Simulation summary

1. MnGe4Se5 in I4: r2SCAN meta-GGA CBM effective mass 0.32 m₀
2. BaAg3Sb2 in C2/m, monoclinic: r2SCAN+rVV10 formation enthalpy -0.46 eV atom⁻¹